{"formula": "InGaZnO4 quenched into the amorphous state at 270 K ps⁻¹", "case": "O atom (bonded to 1 In, 1 Ga and 1 Zn at 1.82 to 2.02 Å), quenched sample no. 6, free of defects", "xc": "HSE06 on r²SCAN geometries", "remark": "such values missed their lab check; a learned potential made the glass", "¹⁷O quadrupole coupling C_Q (eQV_zz/h) [MHz]": 5.79}
{"formula": "SiO2(101) (α-cristobalite, 4.9 single SiOH/nm²)", "case": "reaction O-H* + RuO4 → O-RuO3(OH)*, cell footprint 1.63 nm², gas pressure set to 10 Pa", "xc": "transition-state theory on ωB97M-V//r²SCAN+rVV10", "remark": "r2SCAN+rVV10 missed its lab check on sticking probabilities; its electronic state is in doubt; the product can fall back, so it assumes a further step that takes 1 s", "log10 of the net rate per site in s⁻¹ at 150 °C, ignoring competing reactions": -21.4, "log10 of the net rate per site in s⁻¹ at 250 °C, ignoring competing reactions": -19.7, "log10 of the net rate per site in s⁻¹ at 350 °C, ignoring competing reactions": -18.5, "log10 of the net rate per site in s⁻¹ at 450 °C, ignoring competing reactions": -17.6}